Relaxed structures from a DFT study of Ta at the Σ11 (332)[1-10] symmetric tilt grain boundary in fcc Cu

They can include metastable forms and reference structures, such as a clean host or a free molecule. Learned potentials proposed many of the starting structures, and made any amorphous part.

A periodic cell (Cu247Ta), relaxed in r2SCAN with the first 40 atoms held:
248
Lattice="10.1135 0 0 5.0567 11.8591 0 0 0 24.1077" pbc="T T T"
Cu 1.264 0.145 0.593
Cu 3.793 0.145 0.593
Cu 6.321 0.145 0.593
Cu 8.849 0.145 0.593
Cu 2.528 2.314 0.646
Cu 5.057 2.314 0.646
Cu 7.585 2.314 0.646
Cu 10.113 2.314 0.646
Cu 3.793 4.415 1.07
Cu 6.321 4.415 1.07
Cu 8.849 4.415 1.07
Cu 11.377 4.415 1.07
Cu 5.057 6.715 1.414
Cu 7.585 6.715 1.414
Cu 10.113 6.715 1.414
Cu 12.641 6.715 1.414
Cu 6.321 8.959 1.498
Cu 8.849 8.959 1.498
Cu 11.377 8.959 1.498
Cu 13.906 8.959 1.498
Cu 3.793 3.03 22.609
Cu 6.321 3.03 22.609
Cu 8.849 3.03 22.609
Cu 11.377 3.03 22.609
Cu 2.528 0.786 22.694
Cu 5.057 0.786 22.694
Cu 7.585 0.786 22.694
Cu 10.113 0.786 22.694
Cu 6.321 10.344 23.037
Cu 8.849 10.344 23.037
Cu 11.377 10.344 23.037
Cu 13.906 10.344 23.037
Cu 3.793 6.074 23.515
Cu 6.321 6.074 23.515
Cu 8.849 6.074 23.515
Cu 11.377 6.074 23.515
Cu 5.057 8.244 23.462
Cu 7.585 8.244 23.462
Cu 10.113 8.244 23.462
Cu 12.641 8.244 23.462
Cu 5.057 10.942 2.352
Cu 7.586 10.944 2.358
Cu 10.114 10.947 2.361
Cu 12.642 10.944 2.359
Cu 1.266 1.3 2.698
Cu 3.794 1.299 2.699
Cu 6.32 1.299 2.699
Cu 8.849 1.3 2.697
Cu 2.529 3.44 2.982
Cu 5.057 3.441 2.981
Cu 7.584 3.44 2.982
Cu 10.114 3.44 2.98
Cu 3.792 5.641 3.29
Cu 6.322 5.642 3.289
Cu 8.849 5.642 3.289
Cu 11.378 5.642 3.289
Cu 5.057 7.879 3.564
Cu 7.586 7.875 3.573
Cu 10.114 7.876 3.573
Cu 12.642 7.876 3.574
Cu 6.321 9.927 4.173
Cu 8.85 9.93 4.175
Cu 11.376 9.93 4.177
Cu 13.906 9.927 4.173
Cu 2.529 0.215 4.616
Cu 5.056 0.217 4.621
Cu 7.583 0.215 4.615
Cu 10.113 0.212 4.598
Cu 1.264 2.395 4.918
Cu 3.795 2.396 4.92
Cu 6.318 2.395 4.92
Cu 8.848 2.395 4.916
Cu 2.529 4.575 5.201
Cu 5.057 4.578 5.203
Cu 7.585 4.576 5.2
Cu 10.114 4.577 5.197
Cu 3.798 6.774 5.499
Cu 6.319 6.774 5.498
Cu 8.85 6.771 5.504
Cu 11.379 6.771 5.506
Cu 5.058 8.882 6.007
Cu 7.588 8.887 6.009
Cu 10.114 8.886 6.012
Cu 12.641 8.887 6.009
Cu 6.32 10.984 6.525
Cu 8.852 10.989 6.539
Cu 11.376 10.989 6.54
Cu 13.907 10.984 6.525
Cu 2.53 1.325 6.845
Cu 7.586 1.324 6.845
Cu 10.115 1.313 6.82
Cu 5.058 1.326 6.852
Cu 3.795 3.509 7.132
Cu 6.325 3.508 7.131
Cu 8.853 3.509 7.125
Cu 11.381 3.51 7.126
Cu 2.539 5.692 7.411
Cu 5.06 5.687 7.425
Cu 7.58 5.691 7.411
Cu 10.116 5.688 7.417
Cu 3.795 7.838 7.832
Cu 6.321 7.838 7.832
Cu 8.85 7.837 7.841
Cu 11.379 7.838 7.841
Cu 5.057 9.869 8.478
Cu 7.585 9.876 8.475
Cu 10.114 9.874 8.486
Cu 12.642 9.876 8.475
Cu 1.266 0.238 8.738
Cu 8.85 0.238 8.736
Cu 3.792 0.257 8.761
Cu 6.323 0.257 8.761
Cu 10.119 2.45 9.036
Cu 2.535 2.471 9.067
Cu 5.061 2.472 9.068
Cu 7.587 2.47 9.066
Cu 3.801 4.62 9.349
Cu 6.315 4.62 9.35
Cu 8.834 4.634 9.342
Cu 11.399 4.635 9.343
Cu 5.057 6.846 9.66
Cu 7.57 6.844 9.653
Cu 10.113 6.831 9.657
Cu 12.657 6.845 9.654
Cu 3.79 8.796 10.588
Cu 6.321 8.796 10.587
Cu 8.85 8.786 10.587
Cu 11.374 8.786 10.587
Cu 5.057 11.033 10.639
Cu 7.596 11.028 10.637
Cu 10.114 11.043 10.643
Cu 12.632 11.028 10.637
Cu 1.305 1.441 10.944
Cu 8.821 1.438 10.94
Cu 3.815 1.492 10.978
Cu 6.311 1.492 10.979
Cu 2.578 3.6 11.428
Cu 5.06 3.608 11.415
Cu 7.542 3.599 11.422
Cu 3.806 5.798 11.449
Cu 6.31 5.797 11.45
Ta 10.116 3.611 11.454
Cu 8.816 5.862 11.46
Cu 11.412 5.866 11.46
Cu 6.319 11.695 12.646
Cu 8.848 11.697 12.643
Cu 11.378 11.696 12.643
Cu 13.904 11.694 12.646
Cu 5.055 9.537 12.72
Cu 7.582 9.538 12.714
Cu 10.112 9.541 12.715
Cu 12.642 9.538 12.715
Cu 3.786 7.439 13.134
Cu 6.321 7.439 13.133
Cu 8.845 7.461 13.166
Cu 11.374 7.463 13.168
Cu 5.054 5.15 13.466
Cu 2.525 5.151 13.475
Cu 7.585 5.152 13.475
Cu 10.113 5.224 13.511
Cu 3.801 2.909 13.587
Cu 6.316 2.911 13.589
Cu 1.278 2.925 13.664
Cu 8.837 2.931 13.667
Cu 2.531 0.9 14.418
Cu 5.056 0.904 14.409
Cu 7.581 0.901 14.418
Cu 10.112 0.908 14.412
Cu 6.318 10.557 14.761
Cu 8.847 10.555 14.759
Cu 11.377 10.554 14.76
Cu 13.904 10.557 14.761
Cu 5.055 8.415 15.048
Cu 7.576 8.418 15.06
Cu 10.111 8.42 15.071
Cu 12.647 8.417 15.061
Cu 3.793 6.22 15.36
Cu 6.316 6.22 15.359
Cu 8.836 6.231 15.39
Cu 11.386 6.232 15.391
Cu 5.056 4 15.644
Cu 2.539 4.008 15.67
Cu 7.574 4.01 15.67
Cu 10.114 4.014 15.671
Cu 1.267 1.935 16.239
Cu 3.792 1.937 16.227
Cu 6.321 1.938 16.227
Cu 8.846 1.936 16.24
Cu 5.056 11.645 16.668
Cu 7.585 11.643 16.673
Cu 10.114 11.643 16.67
Cu 12.643 11.643 16.674
Cu 6.32 9.462 16.983
Cu 8.847 9.465 16.987
Cu 11.381 9.465 16.988
Cu 13.908 9.462 16.983
Cu 5.056 7.282 17.276
Cu 7.578 7.282 17.287
Cu 10.112 7.282 17.289
Cu 12.647 7.282 17.288
Cu 3.798 5.093 17.593
Cu 6.316 5.093 17.593
Cu 8.849 5.089 17.601
Cu 11.381 5.089 17.602
Cu 2.53 2.972 18.084
Cu 5.056 2.971 18.077
Cu 7.583 2.973 18.084
Cu 10.114 2.971 18.084
Cu 1.262 0.862 18.592
Cu 3.79 0.863 18.586
Cu 6.32 0.864 18.585
Cu 8.848 0.862 18.592
Cu 5.056 10.53 18.898
Cu 7.584 10.531 18.902
Cu 10.114 10.531 18.904
Cu 12.643 10.532 18.902
Cu 3.793 8.348 19.199
Cu 6.318 8.348 19.199
Cu 8.846 8.348 19.199
Cu 11.377 8.348 19.199
Cu 5.056 6.17 19.508
Cu 7.584 6.165 19.509
Cu 10.113 6.166 19.511
Cu 12.643 6.165 19.509
Cu 3.793 4.009 19.925
Cu 6.319 4.009 19.925
Cu 8.849 4.007 19.93
Cu 11.378 4.007 19.93
Cu 2.528 1.955 20.531
Cu 5.056 1.956 20.53
Cu 7.584 1.956 20.53
Cu 10.113 1.957 20.533
Cu 6.321 11.584 20.813
Cu 8.849 11.586 20.812
Cu 11.379 11.587 20.812
Cu 13.908 11.584 20.813
Cu 5.057 9.387 21.126
Cu 7.585 9.386 21.124
Cu 10.113 9.385 21.127
Cu 12.642 9.386 21.125
Cu 3.792 7.243 21.419
Cu 6.322 7.243 21.419
Cu 8.85 7.242 21.418
Cu 11.379 7.243 21.419
Cu 2.529 5.016 21.75
Cu 5.057 5.018 21.747
Cu 7.585 5.016 21.75
Cu 10.114 5.018 21.749

A periodic cell (Cu247Ta), relaxed in r2SCAN with the first 40 atoms held:
248
Lattice="10.1135 0 0 5.0567 11.8591 0 0 0 24.1077" pbc="T T T"
Cu 1.264 0.145 0.593
Cu 3.793 0.145 0.593
Cu 6.321 0.145 0.593
Cu 8.849 0.145 0.593
Cu 2.528 2.314 0.646
Cu 5.057 2.314 0.646
Cu 7.585 2.314 0.646
Cu 10.113 2.314 0.646
Cu 3.793 4.415 1.07
Cu 6.321 4.415 1.07
Cu 8.849 4.415 1.07
Cu 11.377 4.415 1.07
Cu 5.057 6.715 1.414
Cu 7.585 6.715 1.414
Cu 10.113 6.715 1.414
Cu 12.641 6.715 1.414
Cu 6.321 8.959 1.498
Cu 8.849 8.959 1.498
Cu 11.377 8.959 1.498
Cu 13.906 8.959 1.498
Cu 3.793 3.03 22.609
Cu 6.321 3.03 22.609
Cu 8.849 3.03 22.609
Cu 11.377 3.03 22.609
Cu 2.528 0.786 22.694
Cu 5.057 0.786 22.694
Cu 7.585 0.786 22.694
Cu 10.113 0.786 22.694
Cu 6.321 10.344 23.037
Cu 8.849 10.344 23.037
Cu 11.377 10.344 23.037
Cu 13.906 10.344 23.037
Cu 3.793 6.074 23.515
Cu 6.321 6.074 23.515
Cu 8.849 6.074 23.515
Cu 11.377 6.074 23.515
Cu 5.057 8.244 23.462
Cu 7.585 8.244 23.462
Cu 10.113 8.244 23.462
Cu 12.641 8.244 23.462
Cu 5.055 10.946 2.359
Cu 7.586 10.946 2.36
Cu 10.115 10.945 2.364
Cu 12.64 10.945 2.364
Cu 1.264 1.3 2.696
Cu 3.794 1.297 2.7
Cu 6.321 1.298 2.703
Cu 8.848 1.297 2.7
Cu 2.528 3.441 2.981
Cu 5.061 3.443 2.976
Cu 7.581 3.443 2.975
Cu 10.113 3.44 2.98
Cu 3.79 5.643 3.288
Cu 6.321 5.641 3.288
Cu 8.851 5.643 3.288
Cu 11.377 5.644 3.291
Cu 5.053 7.876 3.57
Cu 7.589 7.877 3.57
Cu 10.117 7.884 3.572
Cu 12.639 7.884 3.571
Cu 6.32 9.918 4.156
Cu 8.847 9.936 4.183
Cu 11.377 9.94 4.188
Cu 13.906 9.935 4.182
Cu 2.53 0.219 4.613
Cu 5.055 0.216 4.631
Cu 7.586 0.217 4.63
Cu 10.111 0.218 4.612
Cu 1.263 2.4 4.915
Cu 3.804 2.409 4.906
Cu 6.321 2.398 4.921
Cu 8.837 2.409 4.905
Cu 2.527 4.577 5.203
Cu 5.056 4.582 5.198
Cu 7.585 4.582 5.197
Cu 10.114 4.577 5.202
Cu 3.789 6.774 5.498
Cu 6.321 6.772 5.495
Cu 8.853 6.774 5.498
Cu 11.378 6.774 5.505
Cu 5.054 8.883 6.006
Cu 7.588 8.884 6.007
Cu 10.115 8.896 6.013
Cu 12.641 8.895 6.013
Cu 6.32 10.973 6.5
Cu 8.844 10.986 6.564
Cu 11.379 10.991 6.564
Cu 13.911 10.986 6.563
Cu 2.56 1.346 6.826
Cu 10.086 1.346 6.824
Cu 5.066 1.334 6.851
Cu 7.576 1.334 6.852
Cu 3.802 3.526 7.129
Cu 6.323 3.522 7.127
Cu 8.843 3.526 7.128
Cu 11.379 3.503 7.135
Cu 2.522 5.682 7.421
Cu 5.059 5.697 7.417
Cu 7.585 5.697 7.416
Cu 10.121 5.683 7.421
Cu 3.78 7.822 7.821
Cu 6.322 7.833 7.818
Cu 8.863 7.822 7.819
Cu 11.378 7.842 7.832
Cu 5.04 9.831 8.522
Cu 7.6 9.831 8.524
Cu 10.119 9.864 8.517
Cu 12.633 9.864 8.517
Ta 1.264 0.272 8.818
Cu 3.846 0.263 8.785
Cu 6.321 0.267 8.779
Cu 8.797 0.263 8.781
Cu 2.551 2.534 9.089
Cu 5.065 2.492 9.072
Cu 7.578 2.492 9.071
Cu 10.093 2.534 9.087
Cu 6.32 4.642 9.346
Cu 3.809 4.665 9.348
Cu 8.832 4.663 9.348
Cu 11.377 4.658 9.355
Cu 5.062 6.876 9.656
Cu 7.58 6.875 9.656
Cu 10.112 6.859 9.658
Cu 12.641 6.859 9.659
Cu 11.377 8.79 10.63
Cu 3.78 8.768 10.655
Cu 6.32 8.796 10.659
Cu 8.86 8.767 10.657
Cu 5.004 11.001 10.71
Cu 7.635 11 10.711
Cu 10.13 11.05 10.673
Cu 12.626 11.052 10.673
Cu 3.787 1.529 10.994
Cu 6.323 1.528 10.993
Cu 8.86 1.528 10.991
Cu 1.267 1.577 11.085
Cu 5.058 3.646 11.39
Cu 7.587 3.646 11.389
Cu 2.538 3.673 11.403
Cu 10.107 3.672 11.402
Cu 3.799 5.839 11.447
Cu 6.321 5.833 11.443
Cu 8.844 5.838 11.448
Cu 11.377 5.848 11.455
Cu 10.112 9.571 12.744
Cu 12.642 9.572 12.743
Cu 6.32 11.707 12.662
Cu 8.863 11.743 12.675
Cu 11.377 11.748 12.671
Cu 13.891 11.746 12.675
Cu 5.048 9.553 12.775
Cu 7.591 9.552 12.777
Cu 3.786 7.455 13.145
Cu 6.319 7.453 13.143
Cu 8.851 7.455 13.145
Cu 11.375 7.47 13.148
Cu 1.265 2.925 13.541
Cu 3.792 2.906 13.523
Cu 6.322 2.904 13.517
Cu 8.852 2.906 13.524
Cu 2.528 5.164 13.456
Cu 5.058 5.154 13.452
Cu 7.583 5.155 13.452
Cu 10.113 5.164 13.457
Cu 2.523 0.939 14.427
Cu 5.056 0.944 14.441
Cu 7.585 0.944 14.44
Cu 10.118 0.939 14.428
Cu 6.319 10.574 14.784
Cu 8.845 10.578 14.78
Cu 11.376 10.575 14.776
Cu 13.907 10.579 14.778
Cu 5.056 8.416 15.066
Cu 7.583 8.416 15.068
Cu 10.11 8.425 15.061
Cu 12.642 8.425 15.06
Cu 3.792 6.211 15.35
Cu 6.319 6.209 15.352
Cu 8.847 6.211 15.351
Cu 11.376 6.213 15.354
Cu 2.531 3.983 15.621
Cu 5.056 3.975 15.614
Cu 7.586 3.976 15.614
Cu 10.113 3.983 15.622
Cu 1.264 1.94 16.254
Cu 3.789 1.937 16.257
Cu 6.321 1.938 16.259
Cu 8.853 1.937 16.258
Cu 5.057 11.649 16.688
Cu 7.585 11.649 16.687
Cu 10.113 11.646 16.686
Cu 12.642 11.646 16.685
Cu 6.322 9.46 16.991
Cu 8.849 9.463 16.988
Cu 11.378 9.459 16.991
Cu 13.907 9.463 16.987
Cu 5.056 7.269 17.273
Cu 7.585 7.268 17.274
Cu 10.113 7.271 17.27
Cu 12.641 7.271 17.269
Cu 3.794 5.077 17.569
Cu 6.322 5.073 17.567
Cu 8.85 5.077 17.57
Cu 11.379 5.076 17.572
Cu 2.528 2.974 18.091
Cu 5.056 2.973 18.089
Cu 7.586 2.973 18.09
Cu 10.114 2.974 18.091
Cu 1.263 0.864 18.601
Cu 3.792 0.863 18.603
Cu 6.32 0.863 18.6
Cu 8.848 0.863 18.604
Cu 5.057 10.526 18.908
Cu 7.584 10.526 18.907
Cu 10.113 10.526 18.907
Cu 12.642 10.526 18.906
Cu 3.79 8.34 19.192
Cu 6.319 8.338 19.194
Cu 8.848 8.34 19.192
Cu 11.376 8.338 19.196
Cu 5.056 6.156 19.494
Cu 7.583 6.155 19.495
Cu 10.113 6.157 19.494
Cu 12.64 6.157 19.494
Cu 3.792 4.011 19.926
Cu 6.32 4.009 19.927
Cu 8.848 4.01 19.926
Cu 11.377 4.009 19.93
Cu 2.529 1.958 20.538
Cu 5.056 1.958 20.537
Cu 7.584 1.958 20.538
Cu 10.112 1.958 20.538
Cu 6.322 11.582 20.816
Cu 8.85 11.581 20.817
Cu 11.378 11.582 20.816
Cu 13.907 11.581 20.817
Cu 5.057 9.378 21.126
Cu 7.585 9.378 21.126
Cu 10.113 9.38 21.125
Cu 12.642 9.38 21.125
Cu 3.793 7.235 21.41
Cu 6.321 7.234 21.411
Cu 8.85 7.234 21.41
Cu 11.378 7.236 21.415
Cu 2.529 5.018 21.747
Cu 5.057 5.017 21.748
Cu 7.585 5.016 21.748
Cu 10.113 5.018 21.747

A periodic cell (Cu247Ta), relaxed in r2SCAN with the first 40 atoms held:
248
Lattice="10.1135 0 0 5.0567 11.8591 0 0 0 24.1077" pbc="T T T"
Cu 1.264 0.145 0.593
Cu 3.793 0.145 0.593
Cu 6.321 0.145 0.593
Cu 8.849 0.145 0.593
Cu 2.528 2.314 0.646
Cu 5.057 2.314 0.646
Cu 7.585 2.314 0.646
Cu 10.113 2.314 0.646
Cu 3.793 4.415 1.07
Cu 6.321 4.415 1.07
Cu 8.849 4.415 1.07
Cu 11.377 4.415 1.07
Cu 5.057 6.715 1.414
Cu 7.585 6.715 1.414
Cu 10.113 6.715 1.414
Cu 12.641 6.715 1.414
Cu 6.321 8.959 1.498
Cu 8.849 8.959 1.498
Cu 11.377 8.959 1.498
Cu 13.906 8.959 1.498
Cu 3.793 3.03 22.609
Cu 6.321 3.03 22.609
Cu 8.849 3.03 22.609
Cu 11.377 3.03 22.609
Cu 2.528 0.786 22.694
Cu 5.057 0.786 22.694
Cu 7.585 0.786 22.694
Cu 10.113 0.786 22.694
Cu 6.321 10.344 23.037
Cu 8.849 10.344 23.037
Cu 11.377 10.344 23.037
Cu 13.906 10.344 23.037
Cu 3.793 6.074 23.515
Cu 6.321 6.074 23.515
Cu 8.849 6.074 23.515
Cu 11.377 6.074 23.515
Cu 5.057 8.244 23.462
Cu 7.585 8.244 23.462
Cu 10.113 8.244 23.462
Cu 12.641 8.244 23.462
Cu 5.057 10.936 2.346
Cu 7.587 10.946 2.363
Cu 10.113 10.948 2.366
Cu 12.64 10.946 2.362
Cu 1.265 1.302 2.697
Cu 3.795 1.302 2.703
Cu 6.318 1.302 2.703
Cu 8.847 1.302 2.696
Cu 2.529 3.444 2.981
Cu 5.057 3.447 2.984
Cu 7.584 3.444 2.981
Cu 10.113 3.445 2.978
Cu 8.849 5.647 3.29
Cu 11.377 5.648 3.291
Cu 3.796 5.651 3.285
Cu 6.318 5.65 3.284
Cu 5.058 7.881 3.571
Cu 7.59 7.884 3.572
Cu 10.114 7.885 3.573
Cu 12.639 7.884 3.572
Cu 6.322 9.932 4.176
Cu 8.851 9.939 4.186
Cu 11.375 9.939 4.186
Cu 13.904 9.931 4.176
Cu 2.528 0.226 4.625
Cu 5.056 0.227 4.631
Cu 7.584 0.225 4.625
Cu 10.113 0.208 4.584
Cu 1.266 2.405 4.912
Cu 3.792 2.405 4.926
Cu 6.322 2.405 4.925
Cu 8.848 2.404 4.912
Cu 2.54 4.597 5.19
Cu 5.058 4.59 5.205
Cu 7.574 4.596 5.189
Cu 10.113 4.588 5.199
Cu 3.793 6.785 5.502
Cu 6.323 6.785 5.502
Cu 8.851 6.781 5.508
Cu 11.378 6.781 5.508
Cu 5.056 8.89 6.01
Cu 7.588 8.894 6.016
Cu 10.113 8.894 6.021
Cu 12.638 8.894 6.017
Cu 6.323 10.984 6.529
Cu 13.904 10.985 6.529
Cu 8.849 11 6.551
Cu 11.378 11 6.551
Cu 10.116 1.306 6.795
Cu 2.53 1.339 6.86
Cu 5.059 1.34 6.856
Cu 7.588 1.338 6.859
Cu 3.803 3.531 7.133
Cu 6.314 3.531 7.134
Cu 8.826 3.537 7.112
Cu 11.405 3.537 7.112
Cu 2.539 5.718 7.422
Cu 5.059 5.717 7.424
Cu 7.577 5.718 7.421
Cu 10.115 5.694 7.427
Cu 8.856 7.843 7.846
Cu 11.371 7.843 7.846
Cu 3.794 7.86 7.845
Cu 6.321 7.86 7.844
Cu 5.057 9.889 8.492
Cu 7.601 9.876 8.491
Cu 10.113 9.893 8.495
Cu 12.626 9.875 8.493
Cu 1.299 0.228 8.754
Cu 8.817 0.228 8.754
Cu 3.806 0.273 8.775
Cu 6.309 0.274 8.776
Cu 2.579 2.488 9.098
Cu 5.058 2.49 9.077
Cu 7.538 2.486 9.095
Ta 10.115 2.451 9.117
Cu 3.805 4.655 9.349
Cu 6.309 4.654 9.35
Cu 8.821 4.686 9.352
Cu 11.406 4.689 9.353
Cu 5.056 6.874 9.679
Cu 7.574 6.889 9.683
Cu 10.113 6.875 9.684
Cu 12.653 6.891 9.683
Cu 8.85 8.827 10.595
Cu 11.376 8.827 10.597
Cu 3.8 8.856 10.578
Cu 6.313 8.854 10.579
Cu 5.058 11.119 10.647
Cu 7.593 11.067 10.656
Cu 10.114 11.065 10.659
Cu 12.636 11.068 10.655
Cu 3.819 1.525 11.015
Cu 6.298 1.527 11.015
Cu 1.327 1.522 11.117
Cu 8.787 1.526 11.118
Cu 5.055 3.647 11.4
Cu 2.531 3.652 11.409
Cu 7.581 3.653 11.41
Cu 10.113 3.657 11.464
Cu 3.792 5.819 11.455
Cu 6.32 5.82 11.455
Cu 8.849 5.828 11.461
Cu 11.379 5.828 11.462
Cu 5.058 9.512 12.718
Cu 7.589 9.529 12.721
Cu 10.115 9.546 12.729
Cu 12.64 9.53 12.721
Cu 6.316 11.644 12.676
Cu 13.915 11.646 12.674
Cu 8.844 11.705 12.657
Cu 11.385 11.706 12.656
Cu 11.375 7.448 13.15
Cu 3.79 7.435 13.152
Cu 6.322 7.436 13.152
Cu 8.851 7.448 13.15
Cu 3.793 2.906 13.544
Cu 6.323 2.905 13.543
Cu 5.057 5.147 13.46
Cu 2.529 5.157 13.469
Cu 7.585 5.156 13.468
Cu 10.114 5.183 13.487
Cu 1.266 2.929 13.586
Cu 8.851 2.928 13.585
Cu 2.522 0.918 14.408
Cu 5.057 0.916 14.416
Cu 7.593 0.918 14.406
Cu 10.115 0.913 14.412
Cu 6.318 10.544 14.784
Cu 13.909 10.545 14.782
Cu 8.85 10.556 14.766
Cu 11.378 10.556 14.765
Cu 5.057 8.403 15.062
Cu 7.586 8.41 15.059
Cu 10.114 8.411 15.062
Cu 12.642 8.41 15.059
Cu 3.794 6.204 15.364
Cu 6.318 6.205 15.363
Cu 8.843 6.214 15.371
Cu 11.383 6.214 15.371
Cu 2.534 3.983 15.638
Cu 5.058 3.976 15.629
Cu 7.583 3.983 15.637
Cu 10.114 3.989 15.643
Cu 1.264 1.93 16.236
Cu 3.792 1.925 16.236
Cu 6.324 1.925 16.235
Cu 8.851 1.929 16.234
Cu 5.059 11.639 16.678
Cu 7.587 11.639 16.673
Cu 10.115 11.637 16.674
Cu 12.643 11.639 16.672
Cu 6.323 9.452 16.992
Cu 8.852 9.455 16.987
Cu 11.379 9.455 16.986
Cu 13.908 9.452 16.991
Cu 5.057 7.267 17.279
Cu 7.582 7.271 17.28
Cu 10.114 7.27 17.279
Cu 12.645 7.27 17.28
Cu 3.796 5.074 17.582
Cu 6.322 5.075 17.582
Cu 8.85 5.077 17.584
Cu 11.381 5.076 17.584
Cu 2.529 2.964 18.081
Cu 5.057 2.963 18.08
Cu 7.587 2.964 18.08
Cu 10.114 2.963 18.083
Cu 1.264 0.857 18.591
Cu 3.793 0.857 18.591
Cu 6.32 0.857 18.591
Cu 8.849 0.857 18.59
Cu 5.057 10.523 18.903
Cu 7.587 10.524 18.903
Cu 10.114 10.525 18.903
Cu 12.642 10.524 18.902
Cu 3.793 8.339 19.199
Cu 6.318 8.339 19.2
Cu 8.848 8.339 19.197
Cu 11.376 8.339 19.196
Cu 5.056 6.156 19.502
Cu 7.584 6.157 19.502
Cu 10.113 6.157 19.501
Cu 12.642 6.157 19.502
Cu 3.792 4.003 19.924
Cu 6.321 4.002 19.924
Cu 8.849 4.003 19.925
Cu 11.378 4.003 19.925
Cu 2.528 1.952 20.53
Cu 5.056 1.953 20.533
Cu 7.585 1.952 20.53
Cu 10.113 1.953 20.533
Cu 6.322 11.581 20.813
Cu 8.85 11.582 20.814
Cu 11.379 11.582 20.814
Cu 13.907 11.581 20.813
Cu 5.057 9.382 21.126
Cu 7.585 9.379 21.126
Cu 10.113 9.381 21.125
Cu 12.642 9.38 21.126
Cu 3.794 7.238 21.416
Cu 6.32 7.237 21.416
Cu 8.85 7.236 21.415
Cu 11.378 7.237 21.414
Cu 2.529 5.015 21.747
Cu 5.057 5.015 21.745
Cu 7.585 5.015 21.747
Cu 10.114 5.016 21.747
